Computed values

When cubic antiperovskite Ca3AuN is calculated with DFT-r2SCAN, the Vzz(Ca) is -10.4 ×10²¹ V/m², the EFG asymmetry (Ca) is 0.00, the modulus of the calcium nuclear quadrupole coupling e²Qq/h is 10.2 MHz, the highest ν_NQR(Ca) is 2.19 MHz, the Vzz(Au) is 0.00 ×10²¹ V/m² and the Vzz(N) is 0.00 ×10²¹ V/m².